Calculated properties

## RuNb3S6 (space group P6322)
DFT (r2SCAN) results
logarithmic volume derivative of the magnetic moment: 4.02
bulk modulus under hydrostatic loading: 112 GPa

## Y2MnPt3Al4 (space group P-4m2)
DFT (r2SCAN) results
logarithmic volume derivative of the magnetic moment: 0.58
bulk modulus under hydrostatic loading: 120 GPa

## Zr2Co2Ga (space group Immm)
DFT (r2SCAN) results
logarithmic volume derivative of the magnetic moment: 3.64
bulk modulus under hydrostatic loading: 142 GPa

## BaIr (space group R-3m)
r²SCAN+rVV10 results
logarithmic volume derivative of the magnetic moment: -0.51
bulk modulus under hydrostatic loading: 19.6 GPa